AsNa2PZn2 (No. 59) by DFT-r2SCAN -> volume 20.8 A^3/atom
Be7B (Fm-3m) by DFT-r2SCAN -> volume 7.7 A^3/atom
BaPb (Cmcm) by r²SCAN+rVV10 -> volume 40.8 A^3/atom
TlY2Te6 (thallium yttrium telluride) (No. 139) by vdW-DF-cx -> volume 30.9 A^3/atom